ErRuAuSn intermetallic (I-4m2) was studied in PET-OMat-S (machine-learned potential) (remark: doubtful: the cell and its end members may not have kept one structure), where its mixing energy relative to ErAu<sub>2</sub>Sn and ErRu<sub>2</sub>Sn in the Fm-3m structure equals 197.7 meV/atom.